Simulation summary

With DFT-PBEsol, we obtain for zircon-type ScPO<sub>4</sub> [I4<sub>1</sub>/amd] (+0.75% uniaxial deformation along [110]) an energy relative to the unstrained cell of 0.093 meV/atom and a uniaxial stress, positive in tension of 0.845 GPa.
Calculations on MnPt3O8 [C2/m] (-0.75% biaxial strain in the (001) plane) with DFT-PBE yield a lattice constant a of 8.882 Å, a lattice constant b of 6.181 Å, a lattice constant c of 4.645 Å, a density of 10.01 g/cm³, a mean distance to the nearest neighbour of 1.958 Å and a shortest distance from Pt to its first shell of neighbours of 2.007 Å.